First-principles data

borosilicate glass with an atomic ratio B:Si = 4:15 (modeled as Si30B8O72), reaction B-O + NH3 → B-NH2 + H-O of one molecule with one B-O bond, at one 1.37 Å bond picked for a low product, with the attacked B bonded to 3 O, and the leaving O to 2 B at an angle of 130° to the bond by rev-vdW-DF2 on r2SCAN+rVV10 geometries (remark: the same calculation in r2SCAN+rVV10 missed its lab check on reaction energies; the glass is a bond-switching model) -> reaction energy (from the free gas and the empty glass, negative if favourable) -0.65 eV